Calculations on Co3PtN in P-4m2 with MACE-MPA-0 (machine-learned potential) (remark: not the ground state) yield a shear modulus (Hill average) of 106.6 GPa, a Young's modulus (Hill average) of 278.9 GPa, a highest zone-centre vibration of the computed cell of 465.0 cm⁻¹, a Poisson's ratio (Hill average) of 0.308, a longitudinal speed of sound in a polycrystal of 5.652 km/s and a transverse speed of sound in a polycrystal of 2.975 km/s.
Calculations on Al1 B1 Ga4 N6 in P3m1 with PBEsol (remark: doubtful: the cell is unstable against strain in DFT) yield a shear modulus (Hill average) of 68.46 GPa, a Young's modulus (Hill average) of 184.8 GPa, an elastic constant C11 of 280.2 GPa, an elastic constant C12 of 216.9 GPa, an elastic constant C13 of 96.29 GPa and an elastic constant C33 of 474.2 GPa.
Calculations on TaCo3 in P63/mmc with SevenNet-0 (machine-learned potential) yield a shear modulus (Hill average) of 44.79 GPa, a Young's modulus (Hill average) of 125.7 GPa, an elastic constant C11 of 311.5 GPa, an elastic constant C12 of 215.7 GPa, an elastic constant C13 of 163.4 GPa and an elastic constant C33 of 259.2 GPa.
With SevenNet-0 (machine-learned potential), we obtain for ordered HfSn$_{0.5}$Ge$_{0.5}$O$_{4}$ in Pmmn a shear modulus (Hill average) of 89.59 GPa, a Young's modulus (Hill average) of 231.5 GPa, a highest zone-centre vibration of the computed cell of 778.5 cm⁻¹, an energy relative to the Immm order of 25.14 meV/atom, a Poisson's ratio (Hill average) of 0.292 and a longitudinal speed of sound in a polycrystal of 6.247 km/s.